formula & case & functional & min. O-Hf bond distance [Å] & largest bond length d(O–Hf) [Å] & d(O–Ti_ads) [Å] \\
\hline
bare monoclinic HfO2(-111) & surface O atom (bonded to 2 Hf, and to Ti of the adsorbate; 0.1 Å above the adsorbate-free surface's top heavy atom) beside intact adsorbed TiCl4, coverage 0.76 per nm² & r2SCAN+rVV10 & 2.13 & 2.32 & 1.75 \\